Calculated properties

HSE06@PBE gives an ultrathin sheet of BiSbS3 (biaxial in-plane strain ε = +1.5%) (remark: doubtful) a VBM depth below vacuum of 6.57 eV.

PBE+D3(BJ) gives an ultrathin sheet of Zn2PBr (remark: doubtful) a VBM depth below vacuum of 4.09 eV.

WC predicts that an ultrathin sheet of BiSb3Se6 (biaxial in-plane strain ε = +1.5%) has a VBM depth below vacuum of 5.74 eV.

DFT-HSE06 gives an ultrathin sheet of titanium disulfide a VBM depth below vacuum of 6.26 eV.

DFT-PBE gives an ultrathin sheet of WSSe (biaxial in-plane strain ε = +1%) (remark: doubtful) a VBM depth below vacuum of 5.71 eV.

DFT-HSE06 predicts that an ultrathin sheet of vanadium disulfide has a VBM depth below vacuum of 6.70 eV.

HSE06@PBE predicts that an ultrathin sheet of Sb2SSeI2 (biaxial in-plane strain ε = +1.5%) has a VBM depth below vacuum of 6.47 eV.

DFT-PBEsol gives an ultrathin sheet of ordered SnS0.5Se1.5 (remark: doubtful) a VBM depth below vacuum of 6.11 eV.

DFT-PBE gives an ultrathin sheet of TlGaSSe (remark: doubtful) a VBM depth below vacuum of 5.34 eV.

DFT-r2SCAN gives an ultrathin sheet of HfSSe (biaxial in-plane strain ε = -1%) a VBM depth below vacuum of 6.06 eV.

HSEsol gives an ultrathin sheet of MoSSe (remark: doubtful) a VBM depth below vacuum of 5.76 eV.

optB88-vdW gives an ultrathin sheet of lead selenide a VBM depth below vacuum of 4.70 eV.